Calculated properties

Ge2Si3 (C2/m) / DFT-PBEsol / shortest Si nearest-neighbour distance: 2.353 Å / first-shell Si bond distance (max.): 2.409 Å